formula, symmetry, lab value, functional, cohesive energy E_coh [eV per atom]
AlB2-type CrB2, -, -, r2SCAN, 5.64
orpiment (As2S3), -, As2S3 (phase not stated): cohesive energy 3.32 eV per atom (heats of formation), r2SCAN, 3.07
trigonal Ba3Bi2TeO9, P-3c1, -, r2SCAN, 4.67
rhombohedral LaAlO3, R-3c, -, r2SCAN, 6.83